We ran rev-vdW-DF2 on r²SCAN+rVV10 geometries on Cs adatom on a free-standing 1T-PtSe2 monolayer with a nearest-neighbour Se divacancy across the layer, one vacancy in the top and one in the bottom face (remark: not checked against measurements) and found that its through-plane migration barrier across the sheet from the landing site is 3.55 eV.